Calculated properties

- trigonal Hf2N3Y (P-3m1), (11-20) slab, 4.9 Å film: r2SCAN γ_surf 2.85 J m⁻²
- cubic Co2MgNb (Fm-3m), (110) slab, 4.2 Å film: r2SCAN γ_surf 2.01 J m⁻²
- hexagonal C2InSbV4 (P-6m2), (11-20) slab, 7.7 Å film: HISS (remark: doubtful: it includes the strain energy of another functional's geometry) γ_surf 1.88 J m⁻²
- monoclinic NTiZr (C2/m), (001) slab, 14.8 Å film: vdW-DF-C09 (remark: doubtful: it includes the strain energy of another functional's geometry) γ_surf 2.23 J m⁻²